Calculated properties

compound, symmetry, theory, result
K4(O2)F2, Cmmm, r2SCAN+rVV10, volume 21.9 Å³ per atom
TiV2O7, Pa-3, "r2SCAN+U, of the electrons alone, at long wavelengths", linear birefringence 0.000; refractive index n 2.177
Ag1 Sc1 Se2, R-3m, HSE06 hybrid DFT, calculated smallest direct gap 2.54 eV
Hf6 O1, R-3, "Ziman's formula (on r2SCAN's electron-phonon coupling, with PBEsol's spin-orbit correction)", phonon-limited (1/ρ)(dρ/dT) at T = 300 K 0.351 % per K